## Cd1 Cl4 Li2 (Imma), hydrogen interstitial defect (H_i)
the study of a defect (r²SCAN, against HSE06's band edges) results
E_form (mid-gap Fermi level, growth conditions favoring the defect): 1.45 eV

## Ga6 O14 Sr5 (P21/c), silicon substitutional on gallium (SiGa)
the study of a defect (r²SCAN, against HSE06's band edges) results
E_form (mid-gap Fermi level, growth conditions favoring the defect): -0.25 eV

## Ag2(ClO4)(SCN) (C2/c), interstitial Cu
the study of a defect (r²SCAN, against HSE06's band edges, with one trapped carrier's self-interaction removed) results
E_form (mid-gap Fermi level, growth conditions favoring the defect): 1.78 eV
ΔEf of the interstitial (EF at mid-gap, μ of the pure element): 1.01 eV

## Zr3N4 (Pnma), interstitial Ca
the study of a defect (r²SCAN, against HSE06's band edges) results
E_form (mid-gap Fermi level, growth conditions favoring the defect): 4.37 eV
ΔEf of the interstitial (EF at mid-gap, μ of the pure element): 2.02 eV